First-principles data

formula	symmetry	case	theory	remark	result
gas-phase dissociation SnCl3(OPh)⁻ → SnCl3⁻ + OPh	-	-	ωB97M-V//ωB97X-D3(BJ)	not checked against measurements	dissociation energy at 0 K 0.68 eV
C at an interstitial site near the interface between (1-100)-oriented 4H-SiC and its SiO2 overlayer	-	0.9 Å into the 4H-SiC from interface 1, bonded to 3 C at charge +2, bonded to 3 C + 1 Si at charge -4	r²SCAN	one site in one model; includes a wider rearrangement of the stack; the defect moves or rebonds away from this site; the same calculation in HSE06 missed its lab check	transition level above valence band of 4H-SiC (+2/+1) 0.04 eV; transition level above valence band of 4H-SiC (+1/0) 1.23 eV
one Al atom on free-standing pristine monolayer h-BN	-	at the transition state for passing through	r2SCAN+rVV10	-	deformation energy of the sheet 10.84 eV
cubic diamond (C)	-	migration of the Sn_C–Vac_C pair, path: the lowest for long-range travel, charge -2	PBEsol	depends on the cell's size; the same calculation in r2SCAN missed its lab check	lowest principal value of the saddle's elastic dipole less the ground state's orientation average (positive if it expands the crystal) -26.5 eV; middle principal value of the saddle's elastic dipole less the ground state's orientation average (positive if it expands the crystal) 28.5 eV; highest principal value of the saddle's elastic dipole less the ground state's orientation average (positive if it expands the crystal) 47.1 eV
Ni_4 cluster on monolayer WSe2	-	not reacted with the substrate	r2SCAN+rVV10	this method missed its lab check; rests on an intact structure that is metastable against reacting with the surface; the flat form isn't level	energy of the heaped or upright form less the flat-lying form -0.65 eV
rutile (110) TiO2/GeO2 SL	-	2 and 1 cation planes in turn, stress-free, space group Cmmm, the ideal rutile cell's axes a ≤ b	PBEsol	not checked against measurements	lattice constant a 4.548 Å; lattice constant b 4.548 Å; lattice constant c 2.916 Å; volume per formula unit 30.15 Å³
orthorhombic BaPdAs2	Cmcm, No. 63	r²SCAN meta-GGA geometry, axes labelled b, a, c from longest to shortest	PBEsol + Boltzmann transport with a constant mean free path	not checked against measurements	transverse orbital magnetoresistance Δρ/ρ (averaged over three axes, with field times mean free path at 100 T nm) 2.7 %; transverse orbital magnetoresistance Δρ/ρ (averaged over three axes, with field times mean free path at 1000 T nm) 55 %; longitudinal orbital magnetoresistance Δρ/ρ (averaged over three axes, with field times mean free path at 100 T nm) 1.4 %; longitudinal orbital magnetoresistance Δρ/ρ (averaged over three axes, with field times mean free path at 1000 T nm) 23 %
Mo_4 cluster on monolayer MoTe2	-	not reacted with the substrate	PBEsol	the same calculation in r2SCAN+rVV10 missed its lab check	energy of the heaped or upright form less the flat-lying form -0.75 eV